{"formula": "ferroelectric orthorhombic HfO2", "case": "Lu_Hf defect, charge 0, spin 1/2, about C1 symmetry, nucleus: O with 3 Hf at 2.12 to 2.24 Å and 1 O at 2.34 Å, with the most spin", "xc": "r2SCAN on HSE06 geometries", "remark": "a lower, rearranged state exists; the defect's images may have set the spin's place; the electron may be partly the host's own; in a test radical the isotropic part was over 25% off the all-electron value", "a_iso(¹⁷O) [MHz]": -71.4, "anisotropic ¹⁷O hyperfine coupling constant b (A∥ = a + 2b) [MHz]": -73.7}
{"formula": "alpha-Al2O3", "case": "Au_Al defect, charge 0, spin 1, about C3 symmetry, nucleus: O with 3 Al at 1.82 to 1.95 Å and 1 Au at 2.06 Å, 2.06 Å from the atom with the most spin, mean of 3 alike", "xc": "DD-PBE0 on HSE06 geometries", "a_iso(¹⁷O) [MHz]": -35.4, "anisotropic ¹⁷O hyperfine coupling constant b (A∥ = a + 2b) [MHz]": -14.5, "¹⁷O quadrupole coupling constant [MHz]": -3.72, "net spin within the atom's Voronoi cell [electrons]": 0.155}